DFT results

Formula	System	Method	Remark	¹⁷O quadrupolar coupling constant C_Q [MHz]	EFG asymmetry parameter η
amorphous InGaZnO4 of low density (5.53 g/cm³)	O atom (bonded to 2 In and 1 Ga; 3.59 Å from the defect) at an O vacancy holding two H (charge 0; as two H on metals; the missing O was bonded to 1 In, 1 Ga and 1 Zn; nearest metals Zn at 2.6 Å, In at 2.6 Å, Ga at 2.7 Å, Zn at 2.9 Å and Zn at 3.2 Å)	DFT-r2SCAN	such values missed their lab check; a learned potential made the glass	5.24	0.18